Compound, Case, Functional, Remark, Mean Rh-C bond length between added atoms and substrate [Å], Mean Rh-H bond length between added atoms and substrate [Å], Mean Rh-O bond length between added atoms and substrate [Å], Mean Rh-Si bond length between added atoms and substrate [Å]
SiOCH/Rh(100) interface with fcc Rh and a thin melt-quenched SiOCH layer, "layer of 47 atoms per nm², mean of 2 samples, 116 Å² surface cell", r2SCAN meta-GGA, a learned potential made the layer, 2.09, 1.88, 2.19, 2.41